According to LAK, Sc2ZrAs3 (#139) (on the lattice of Sc2TiAs3) has a mean density of states in a window of roughly ±0.2 eV centred on EF of 0.258 states/eV per atom.
At the OFR2 level, VMn3Se6 (R-3) shows a mean density of states in a window of roughly ±0.2 eV centred on EF of 0.535 states/eV per atom, a spin polarization ratio near the Fermi energy of 96.71 % and a max. atomic spin moment ms of 4.006 μB.
At the LAK level, B19 MoRh (+2.4% uniaxial strain along [100]) shows a mean density of states in a window of roughly ±0.2 eV centred on EF of 0.767 states/eV per atom and an average band velocity magnitude at EF of 5.396 10⁵ m/s.
According to SCAN, SnSiAs2 (#122) has a mean density of states in a window of roughly ±0.2 eV centred on EF of 0.113 states/eV per atom.
According to r2SCAN, Ru4Pd4Ni (#139) (+1% uniaxial strain along [001]) has a mean density of states in a window of roughly ±0.2 eV centred on EF of 1.435 states/eV per atom, a ΔE vs. the undeformed cell of 0.966 meV/atom and an applied uniaxial stress (σ > 0 for tension) of 2.357 GPa.
At the v2-sregTM level, Rh5Al3 (#65) (+2% biaxial strain in the (010) plane) shows a mean density of states in a window of roughly ±0.2 eV centred on EF of 0.584 states/eV per atom.
At the r2SCAN level, Nb3TaVN5 (#8) (+2% biaxial strain in the (001) plane, other dimensions held) (remark: doubtful: the average over energy may be far from the value at the Fermi level itself, and can even change the other way) shows a mean density of states in a window of roughly ±0.2 eV centred on EF of 0.093 states/eV per atom.
At the LDA level, Ir5Pd (#123) shows a mean density of states in a window of roughly ±0.2 eV centred on EF of 1.084 states/eV per atom.